According to MACE-MPA-0 (machine-learned potential), Z-phase NbCrN (-2% axial strain in the [001] direction) (remark: without LO-TO splitting) has a maximum zone-center phonon frequency (no LO-TO splitting) of 531 cm⁻¹.
According to PET-MAD-S 1.6 (machine-learned potential), ordered GaAs0.5Sb0.5 (Pmm2, #25) has a cell volume per atom of 25.8 Å³/atom.